Computed values

optB86b-vdW gives CuAgI2 (space group #49) an atomic volume of 28.9 Å³/atom.